InGaZnO4 with an amorphous structure, O atom (bonded to 1 In, 1 Ga and 2 Zn; 2.72 Å from the defect) at interstitial H (charge -1; as H on metal; nearest metals Zn at 1.8 Å, In at 2.0 Å, Ga at 2.8 Å, Ga at 3.1 Å and In at 3.2 Å) by LAK on r²SCAN geometries (remark: such values missed their lab check; a learned potential made the glass; usually not the lowest form at this charge; the sign means little, as η is near 1) → oxygen-17 quadrupolar coupling C_Q -2.23 MHz